Simulation summary

Q: What does PBE+D3(BJ) give for the Sb_Se defect in hexagonal ordered InSe0.5S0.5 [P-6m2] (25% Sb-doped)?
A: The calculated gap between filled and empty levels is 0.000 eV.

Task: estimate the GGA-PBEsol result for the (010) surface of TiTaAl4 [Amm2] (5.9 Å film).
Answer: work function 4.37 eV

Q: What does GGA-PBE give for the scheelite-type hafnium germanate(001) surface (film 7.9 angstroms in thickness)?
A: The surface energy is 0.88 J/m².

Q: What does PET-OMat-S (machine-learned potential) give for orthorhombic C2LaRe4Si2Y [Amm2] (remark: doubtful: the cell and its end members may not have kept one structure)?
A: The energy of mixing from YRe2SiC and LaRe2SiC in the Cmcm structure is -0.454 meV/atom.